We ran PBEsol + Boltzmann transport on Rh<sub>3</sub>Nb in P6<sub>3</sub>/mmc, No. 194 (remark: the same calculation in r2SCAN missed its lab check) and found that its phonon-limited resistivity at 373 K (along a) is 13.3 μΩ cm, its phonon-limited resistivity at 373 K (along c) is 12.0 μΩ cm and its phonon-limited resistivity at 373 K (averaged over directions) is 12.8 μΩ cm.
When H loss from SiH<sub>3</sub>OCH(CH<sub>2</sub>N(CH<sub>3</sub>)<sub>2</sub>)(CH<sub>3</sub>)* to give SiH<sub>2</sub>OCH(CH<sub>2</sub>N(CH<sub>3</sub>)<sub>2</sub>)(CH<sub>3</sub>)* + H* on the Cu(111) facet is calculated with r²SCAN+rVV10//rev-vdW-DF2 (remark: the same calculation in rev-vdW-DF2 missed its lab check; it probably has a faster way to split; DFT didn't follow the whole path; the top lies below the separated reactants or products), the activation barrier from the adsorbed reactant is -0.22 eV and the energy of the transition state relative to the gas-phase reactant is -0.99 eV.
When Al(CH<sub>3</sub>)I<sub>2</sub>(ads) → Al(CH<sub>3</sub>)I(ads) + I(ads) on Al<sub>3</sub>Sc(111) with mixed Al/Sc termination is calculated with harmonic transition-state theory on r²SCAN+rVV10//rev-vdW-DF2 (remark: the same calculation in rev-vdW-DF2 missed its lab check on barriers), the log10 of the forward rate constant in s⁻¹ (200 °C) is 12.1, the log10 of the forward rate constant in s⁻¹ (300 °C) is 12.2, the log10 of the forward rate constant in s⁻¹ (400 °C) is 12.3, the log10 of the backward rate constant in s⁻¹ (300 °C, per site at unit coverages) is 10.4 and the log10 of the reaction probability per collision from the gas (300 °C) is 0.0.
We ran harmonic transition-state theory on RPBE//rev-vdW-DF2 on the surface reaction CHC(O)O(ads) + O(ads) → CC(O)O(ads) + OH(ads) on Ir(211) and found that its log10 of the forward rate constant in s⁻¹ (200 °C, per site at unit coverages) is -6.0, its log10 of the forward rate constant in s⁻¹ (300 °C, per site at unit coverages) is -2.7, its log10 of the forward rate constant in s⁻¹ (400 °C, per site at unit coverages) is -0.4 and its log10 of the backward rate constant in s⁻¹ (300 °C, per site at unit coverages) is -6.3.
When perovskite SrTiO3 with 1 Bi for Sr and 1 Li for Sr in 4 formula units (lowest arrangement found, stress-free, space group Pm, pseudocubic axes a ≤ b ≤ c) is calculated with r²SCAN+rVV10 (remark: not checked against measurements; omits the quantum motion that keeps real SrTiO3 non-polar; includes local shifts around the defects), the mean polar displacement of Ti along a is 0.061 Å, the mean polar displacement of Ti along b is 0.000 Å and the mean polar displacement of Ti along c is 0.225 Å.
We ran spin-polarized r²SCAN+rVV10 on geometries relaxed without spin on a zero-bias MIM junction of FE Hf<sub>0.5</sub>Zr<sub>0.5</sub>O<sub>2</sub>(001) (Pca2_1) with V(110) on both sides (thickness 8 cation planes, chemically ordered alloy, bcc-V strained in plane to the ferroelectric, atomically sharp interfaces, monodomain, polarization with respect to the cubic fluorite phase) (remark: the same calculation in HSE06 missed its lab check) and found that its electron barrier (interface that the polarization points away from) is 1.06 eV, its electron barrier (interface that the polarization points toward) is 0.55 eV, its hole barrier (interface that the polarization points away from) is 3.54 eV and its hole barrier (interface that the polarization points toward) is 4.06 eV.
When adsorbed Al(C<sub>2</sub>H<sub>5</sub>)Cl<sub>2</sub> on Al-terminated RuAl(100) is calculated with RPBE//rev-vdW-DF2 (remark: the same calculation in rev-vdW-DF2 missed its lab check), the adsorption energy (negative if bound) is -1.30 eV and the formation energy (against Al(s), CH4(g), HCl(g) and H2(g)) is -1.80 eV.
We ran DD-PBE0 on Cl on O's site in amorphous In-Ga oxide (In:Ga = 1:5) (at an O site originally bonded to Ga at 1.87 Å, Ga at 1.89 Å, In at 2.13 Å) (remark: a learned potential made the glass; not checked against measurements; one site in one model; includes a lasting rearrangement of the glass) and found that its reaction energy of filling the O vacancy (negative if favourable) (from ½Cl2, charge 0 when empty and +1 when filled, Fermi level at the conduction band minimum) is -1.33 eV.
When the gas-phase ion-pair formation e⁻ + InMe2Ph → InMe2⁺ + Ph⁻ + e⁻ is calculated with r²SCAN-D4//ωB97X-D3(BJ) (remark: not checked against measurements), the thermochemical threshold energy at 0 K is 7.91 eV.
We ran r2SCAN on Zn interstitial in a-In<sub>2</sub>O<sub>3</sub> (Fermi level in the centre of the gap) (remark: not checked against measurements; a learned potential made the glass) and found that its most stable charge state is 2 e.
We ran rev-vdW-DF2 on AlFI adsorbed on Al-terminated Al3Ta(110) and found that its shortest bond from adsorbate Al to surface Ta is 2.61 Å, its shortest bond from adsorbate Al to surface Al is 2.77 Å, its shortest bond from adsorbate F to surface Al is 1.97 Å, its Al-F bond length within the adsorbate is 1.82 Å and its Al-I bond length within the adsorbate is 2.53 Å.
We ran dielectric-dependent range-separated hybrid r²SCAN on C-for-Se substitution in suspended single-layer SnSe with puckered (phosphorene-like) structure (remark: depends on the cell's size; one charge is never the lowest in HSE06 (negative U); such values missed their lab check) and found that its transition level above valence band (+1/0) is 0.14 eV, its transition level below conduction band (+1/0) is 2.05 eV and its transition level relative to the vacuum level (+1/0) is -4.94 eV.
We ran ωB97M-V//r²SCAN+rVV10 on the reaction O-H* + Ru(tmm)(CO)3 → O-Ru(CO)3(tmm·H)* (Ru(tmm)(CO)3 = tricarbonyl(trimethylenemethane)ruthenium) at a full inhibitor layer of acetylacetone (enol) (bound by Hacac + OH* → C5H7O2* + H2O; 3.1 per nm²), less one molecule per cell, on amorphous Ta<sub>2</sub>O<sub>5</sub> with 4.7 OH per 100 Å² of surface (1.27 nm² supercell) (remark: not checked against measurements; one patch of a glass that a learned potential made; the slab has a lower form) and found that its transition-state energy (relative to the separated reactants) is 0.22 eV, its activation barrier (from the adsorbed state) is 1.10 eV, its shift of the transition-state energy by the inhibitor (inhibited less uninhibited surface, each at its best site) is -0.02 eV and its reaction energy (from the separated reactants to the adsorbed products) is -0.84 eV.
When SiC in F-43m (in tension along [100], other stresses relaxed) is calculated with r2SCAN, the true tensile stress (at 1% tensile strain) is 3.55 GPa, the true tensile stress (at 2.5% tensile strain) is 9.03 GPa, the true tensile stress (at 5% tensile strain) is 18.5 GPa, the true tensile stress (at 7.5% tensile strain) is 28.2 GPa, the true tensile stress (at 10% tensile strain) is 38.0 GPa and the true tensile stress (at 12.5% tensile strain) is 47.5 GPa.
We ran scalar-relativistic LDA on the He + Cr system (two neutral atoms in free space) (lowest electronic state found, unrestricted calculation) (remark: unlike r2SCAN's) and found that its net number of unpaired spins (0.15 Å apart) is 2, its net number of unpaired spins (0.4 Å apart) is 0.00, its net number of unpaired spins (0.7 Å apart) is 0.00 and its net number of unpaired spins (1.3 Å apart) is 4.
When an extra Ru atom in amorphous Nb2O5 (charge +3, mean over cells' lowest sites) is calculated with r2SCAN (remark: a learned potential made the glass), the Bader charge of Ru is 1.60 e and the net spin moment is 1 μB.
When Be on the Al site (Be<sub>Al</sub>) in Al<sub>7</sub>InN<sub>8</sub> in Cm, No. 8 (ordered compound, not a random alloy, Wyckoff site 4b, 4 × N at d<sub>avg</sub> = 1.89 Å) is calculated with DD-RSH-CAM (remark: a lower state may be missing; a further charge may be stable; this method missed its lab check), the highest stable charge is 1 e and the lowest stable charge is -1 e.
When antipolar Hf<sub>0.5</sub>Zr<sub>0.5</sub>O<sub>2</sub> (orthorhombic, Pbca, No. 61) with site occupancies of 3.12% Gd (cation) and 1.56% F (anion) (cell and ions relaxed to zero stress, single Zr<sub>16</sub>Hf<sub>15</sub>GdO<sub>63</sub>F SQS cell) is calculated with LDA (remark: not checked against measurements), the shortest edge of the pseudocubic cell is 4.981 Å, the middle edge of the pseudocubic cell is 5.032 Å and the longest edge of the pseudocubic cell is 5.203 Å.
When ZrNi2Al5 in I4/mmm is calculated with PBEsol, the lattice constant a is 3.9874 Å and the lattice constant c is 14.4581 Å. Measurements on it find a = 4.01 Å (tetragonal).
We ran r2SCAN on an O atom (bonded to 3 In and 1 Ga; 3.35 Å from the defect) at an O vacancy holding two H (charge +2; as one H on metal and a hydroxyl; the missing O was bonded to 3 In and 1 Zn; nearest metals In at 1.9 Å, In at 2.3 Å, Zn at 2.6 Å, In at 2.8 Å and In at 3.4 Å) in amorphous In-Ga-Zn oxide (In:Ga:Zn = 10:1:1) (remark: not checked against measurements; a learned potential made the glass; without the cell's charged background, about 0.2 eV higher per unit of positive charge; with the core hole its sign may differ) and found that its initial-state O 1s binding-energy shift (relative to its element's mean in the defect-free film) is -0.12 eV and its initial-state O 1s binding-energy shift (relative to the same atom without the defect) is 0.16 eV.
When ZnMe2 adsorbed on bare Mo(110) (associative (non-dissociative) adsorption at 0.89 nm⁻²) is calculated with vdW-DF2 (remark: at best metastable, as a reacted form is lower in r2SCAN+rVV10), the shortest bond from adsorbate Zn to surface Mo is 2.73 Å.
We ran r²SCAN on HSE06 geometries on a Fe interstitial (Fe<sub>i</sub>) in GaN (q = +2, S = 2, approx. Cs point group) and found that its net spin on all the Fe atoms is 3.29 electrons, its net spin on all the Ga atoms is 0.06 electrons and its net spin on all the N atoms is 0.65 electrons.
We ran r²SCAN+rVV10 on S substituting for Si at the coincidence interface of C54 TiSi2(001) with two sheets of graphene (substituting on the most compressed Si site, one solute atom per 0.59 nm², matched at 1:4 surface cells, rotated by 0.1°, graphene strained by -2.8% and -3.4%, with a the shortest axis and c the longest) (remark: not checked against measurements; an idealized interface, with no sites tried inside the graphene) and found that its segregation energy from a substitutional site in bulk TiSi2 (negative if bound) is 0.37 eV.
We ran LAK on r²SCAN geometries on an O atom (bonded to 3 Ga; 2.65 Å from the defect) (the 2nd highest in coupling of 3 such) at an O vacancy holding two H (charge +2; as one H on metal and a hydroxyl; the missing O was bonded to 3 Ga; nearest metals Ga at 1.8 Å, Ga at 1.9 Å, Ga at 2.4 Å, Ga at 3.1 Å and Ga at 3.5 Å) in amorphous form of Ga<sub>2</sub>O<sub>3</sub> (remark: such values missed their lab check; a learned potential made the glass) and found that its quadrupole coupling C_Q of ¹⁷O is 4.53 MHz.
We ran HSE06 on r²SCAN geometries on an In atom (bonded to 6 O; 3.03 Å from the defect) at interstitial H (charge +1; as a hydroxyl; nearest metals In at 2.5 Å, In at 2.6 Å, In at 2.7 Å, In at 2.9 Å and In at 3.0 Å) in amorphous indium-zinc oxide (5:1 In:Zn) (remark: such values missed their lab check, which had only other elements; a learned potential made the glass) and found that its quadrupole coupling C_Q of ¹¹⁵In is 226 MHz.
We ran rev-vdW-DF2//r²SCAN+rVV10 on the ligand transfer Cl* + Al(CH3)3 → CH3* + AlCl(CH3)2, which hands CH3 to a top Cu atom (originally bonded to 4 Cl) on CuCl<sub>2</sub>(001) (1.67 nm² surface cell) (remark: r2SCAN+rVV10 missed its lab check on barriers; a higher saddle may lie on the way; a lower magnetic state may exist; a lower path may exist; a spin crossing wasn't calculated; its electronic state is in doubt) and found that its activation barrier (from the adsorbed state) is 0.60 eV, its transition-state energy (relative to the separated reactants) is 0.06 eV, its reverse barrier (from the adsorbed products) is 1.00 eV and its overall barrier (largest rise from any state to a later one, desorption included) is 0.60 eV.
We ran r²SCAN+rVV10 on the reaction Zr-O + H2 → Zr-H + H-O of one molecule with one Zr-O bond in amorphous ZrO2 (at one 2.02 Å bond picked as typical, with the attacked Zr bonded to 7 O, and the leaving O to 3 Zr at angles of 107° and 145° to the bond) (remark: a learned potential made the glass; other bonds change too; the attacked bond doesn't fully break) and found that its zero-point correction to the transition-state energy (relative to the free gas and the empty glass) is 0.20 eV and its zero-point correction to the reaction energy (from the free gas and the empty glass) is 0.23 eV.
We ran HSE06 on As on the Ti site (As<sub>Ti</sub>) in rhombohedral TiBaO<sub>3</sub> in R3m, No. 160 (chemical potentials referenced to the elemental phases) (remark: a hybrid suits this metal reservoir poorly; not checked against measurements) and found that its formation energy with Fermi level in mid gap is 6.30 eV, its most stable charge with Fermi level in mid gap is 1 e, its formation energy with Fermi level at valence band top (charge +1) is 4.16 eV and its formation energy with Fermi level at valence band top (charge -1) is 9.67 eV.
When cleavage through a sheet of As on Si sites in the (111) plane of Si in Fd-3m (1.95 As per nm² or 1 per 4 primitive cells of the plane, neutral cell, cut between atomic planes 2.36 Å apart, with As on the relaxed surface after cleaving) is calculated with r2SCAN (remark: may depend on the slab's thickness; may be a surface state), the depth of the highest filled level below the vacuum level (of the face with As) is 4.96 eV.
When bismuth-doped ZrO<sub>2</sub> in the polar Pca2_1 phase, Bi on 18.8% of cation sites with compensating V_O on 4.69% of O sites (no applied stress, one quasirandom Zr<sub>26</sub>Bi<sub>6</sub>O<sub>61</sub> supercell, single-domain homogeneous reversal, Pbcm-mediated, O crossing from one side of the cation planes to the other) is calculated with r²SCAN+rVV10 (remark: a more distorted form of the stress-free polar phase is lower), the volume per cation site (at the transition state) is 34.69 Å³ and the calculated band gap (at the transition state) is 2.85 eV.
When vanadium on the Sn site in rutile SnO<sub>2</sub> (direction-averaged, defect charge +1, carrier-phonon scattering not included) is calculated with PBEsol (partly with r²SCAN force constants) + T-matrix and Boltzmann transport (remark: the same calculation in r2SCAN missed its lab check on dopants that give free carriers; the defect's scattering is probably a little low; the change in the bonds probably reaches beyond the atoms calculated), the lattice thermal conductivity at 300 K (1e17 defects/cm³) is 38.4 W/(m K), the lattice thermal conductivity at 300 K (1e18 defects/cm³) is 38.2 W/(m K), the lattice thermal conductivity at 300 K (1e19 defects/cm³) is 36.9 W/(m K), the lattice thermal conductivity at 300 K (1e20 defects/cm³) is 29.5 W/(m K) and the lattice thermal conductivity at 300 K (1e21 defects/cm³) is 14.6 W/(m K).
When the gas-phase reaction GeMe3(tBu) → GeHMe3 + Me2C=CH2 is calculated with transition-state theory on CCSD(T)//PBE0-D3(BJ) (remark: not checked against measurements), the log10 of the high-pressure rate constant in s⁻¹ (200 °C) is -30.9, the log10 of the high-pressure rate constant in s⁻¹ (300 °C) is -23.1 and the log10 of the high-pressure rate constant in s⁻¹ (400 °C) is -17.6.